We ran r2SCAN on an O atom (bonded to 2 Ga and 1 Zn; 2.99 Å from the defect) at an O vacancy (charge 0; the missing O was bonded to 2 In and 1 Zn; nearest metals In at 1.6 Å, In at 1.7 Å, Zn at 2.2 Å, Ga at 3.2 Å and Zn at 3.3 Å) in low-density a-InGaZnO$_{4}$ (ρ = 5.24 g/cm³) (remark: not checked against measurements; a learned potential made the glass; with the core hole its sign may differ) and found that its initial-state O 1s binding-energy shift (relative to its element's mean in the defect-free film) is -0.02 eV and its initial-state O 1s binding-energy shift (relative to the same atom without the defect) is 0.24 eV.